Computed values

Crystal & Symmetry & System & Theory & Remark & Result \\
\hline
RbK2TlCl4 & P2/m & S substituting for Cl (next to 3 K, 1 Rb and 2 Tl), 1 in 16 & r2SCAN+rVV10 & doubtful: it includes the strain energy of another functional's geometry & substitution energy 3.1 eV \\
CoFeTe₄ & P2/m, #10 & atomically thin sheet, 2-layer & HSE12 & - & magnetization M 0.4 μB per atom \\
V4Mo5 & C2/m & (110) surface, 7.4 Å film & HSE06 hybrid DFT & - & calculated band-gap energy 0.0 eV \\
heazlewoodite-type Ni$_3$Se$_2$ & - & (0001)-oriented surface, 9.5 Å thin film & DFT (PBEsol) & - & density of states within about 0.2 eV of the Fermi energy 0.891 states/eV per atom \\
CdNb2O6 & Amm2 & - & DFT (PBEsol) & - & conduction-band effective mass 1.24 mₑ \\
Rh$_4$YSi$_2$ & P4$_2$/mnm & neutral antisite Rh on the Si sublattice, pure-element reservoirs, 28-atom supercell & DFT (PBEsol) & - & defect formation enthalpy ΔH$_f$ 2.9 eV \\
NiPdFe$_2$ & I4/mmm & (100)-oriented surface, 5.4 Å thin film & HSE06 hybrid DFT & - & max. atomic spin moment m$_s$ 3.425 μ_B \\
Zr4NO & I41md & (110) surface, 5.4 Å film & vdW-DF3-opt2 & - & density of states within about 0.2 eV of the Fermi energy 1.345 states/eV per atom \\
1T-SiTe$_2$ & P-3m1 & - & r2SCAN+D3(BJ) & - & unit cell dimension a 3.780 Å; lattice constant c 6.735 Å \\
CuNi$_4$La & F-43m & - & HSEsol & - & density of states within about 0.4 eV of the Fermi energy 0.560 states/eV per atom \\
Ge$_3$Si$_2$C$_3$ & Fmm2 & neutral antisite Ge on the Si sublattice, pure-element reservoirs, 64-atom supercell & WC & doubtful: it includes the strain energy of another functional's geometry & defect formation enthalpy ΔH$_f$ 1.0 eV \\
monoclinic VInO$_4$ & C2/m & Ir incorporated on the vanadium sublattice (site 1 of 2), 1 of 4 replaced & HISS & - & calculated largest gap near E$_F$ 3.333 eV; calculated gap between the highest occupied and lowest unoccupied levels 3.333 eV; total magnetization of the cell 2 μ_B \\
ordered Rb$_{1.5}$K$_{0.5}$AgP & Pm & neutral potassium-site vacancy (VK), 32-atom cell & r2SCAN meta-GGA & - & average outward displacement of the defect's nearest neighbors -0.048 Å; largest displacement of a host atom 0.563 Å \\
InAuPd$_3$ & Cmcm & (100)-oriented surface, 9.2 Å thin film & DFT (PBEsol) & - & density of states within about 0.2 eV of the Fermi energy 0.598 states/eV per atom \\
LaNa$_2$KCl$_6$ & R3 & Li incorporated on the Na sublattice (site 1 of 2), 1 of 6 replaced & PBE0 & - & calculated largest gap near E$_F$ 7.512 eV; calculated gap between the highest occupied and lowest unoccupied levels 7.512 eV \\
CrB-type MnB & - & Be incorporated on the Mn sublattice, 1 of 12 replaced & HSE06 hybrid DFT & doubtful & substitution energy 1.0 eV \\
ZnRu$_2$V & Fm-3m & (110)-oriented surface, 4.2 Å thin film & SevenNet-0 (machine-learned potential) & - & surface formation energy 1.9 J/m^2 \\
MgCaBa$_3$ & Cmcm & - & r2SCAN+SOC & - & density of states within about 0.2 eV of the Fermi energy 1.439 states/eV per atom \\
AuPt & P4/mmm & - & DFT (PBEsol) & - & compression modulus 228 GPa \\
Sc$_3$PTe & P2$_1$/m & Se incorporated on the Te sublattice, 1 of 6 replaced & r2SCAN+SOC & - & density of states within about 0.4 eV of the Fermi energy 0.739 states/eV per atom \\
PbO$_2$ & Pnma & (001)-oriented surface, 11.3 Å thin film & BEEF-vdW & - & valence band maximum below the vacuum level 7.9 eV \\
CoCl$_3$ & C2/m & two-dimensional structure, 1-layer & HSE06+BSE & - & electron–hole binding energy of the lowest direct excitonic state 1.886 eV; lowest bright exciton energy 2.451 eV \\
W$_3$GeSi$_5$ & I4mm & (110)-oriented surface, 4.6 Å thin film & DFT (PBEsol) & - & surface formation energy 2.4 J/m^2 \\
Zn$_2$Pd$_5$Mg & I4/mmm & - & HSE12s & - & density of states within about 0.4 eV of the Fermi energy 0.171 states/eV per atom \\